Computed values

rVV10 run on As4Te3SeCl4 (space group P1) finished: ΔEf = -0.42 eV/atom
LDA run on Ir2Si (space group Fm-3m) finished: electronic DOS in a window of about ±0.2 eV centered on the Fermi energy = 0.811 states/eV per atom, mean carrier speed at the Fermi energy = 6.674 10⁵ m/s, Hill-averaged shear modulus GH = 76.42 GPa, VRH Young's modulus = 210.6 GPa, C11 = 487.8 GPa, C12 = 187.4 GPa
PBEsol run on YPt3Ga4 (space group P4/mmm) (remark: without LO-TO splitting) finished: top zone-centre optical mode = 209 cm⁻¹
r²SCAN+D3(BJ) run on Li4AgCl5 (space group R3m) finished: effective mass of electrons = 0.81 m0
SOGGA run on wurtzite cadmium(II) oxide (space group P6_3mc), under uniaxial strain of +1% in the [1-100] direction finished: energy relative to the unstrained structure = 0.200 meV per atom, σ_uniaxial (tensile > 0) = 0.378 GPa
r²SCAN-L run on BaCuZn3 (space group I4mm) finished: electronic DOS in a window of about ±0.2 eV centered on the Fermi energy = 0.645 states/eV per atom
PBEsol run on NaHTe (space group C2) finished: low-frequency dielectric constant = 5.5
r2SCAN run on Cs2Ge2TeSeS4 (space group P1) finished: average high-frequency dielectric constant = 4.071, direction-averaged n(0) = 2.018
LDA run on Al2BPAs2 (space group P3m1) finished: effective mass of electrons = 0.17 m0
MACE-MPA-0 (machine-learned potential) run on Ba4Ga4AlSi3 (space group I-42m) finished: Hill-averaged shear modulus GH = 15.42 GPa, VRH Young's modulus = 40.29 GPa, frequency of the highest optical mode at Γ in the computed cell = 229.3 cm⁻¹, E_mix (ref. BaGaAl and BaGaSi, both P4/nmm) = 8.703 meV per atom, isotropic Poisson ratio (VRH) = 0.307, isotropic aggregate VP = 3.432 km/s
HSE06 run on HfAu2Cu (space group P4/mmm) finished: cell volume per atom = 17.1 A^3/atom
rVV10 run on Hf2SnS2Se4 (space group P3m1), -2% uniaxial strain along [11-20] finished: cell volume per atom = 24.9 A^3/atom
PBEsol run on η-AuSn4 (space group Ccce), (010)-plane biaxial strain: -0.8% (remark: without LO-TO splitting) finished: top zone-centre optical mode = 142 cm⁻¹
PBEsol run on Zr2TiGa (space group P4/mmm) finished: room-temperature resistivity = 34.9 μΩ cm
HSE12s run on Ba2CaNbSe6 (space group C2/m) finished: computed electronic band gap = 0.00 eV
HSE06 run on ordered Sn0.2Si0.7Ge0.1 (space group Cm) finished: computed electronic band gap = 0.78 eV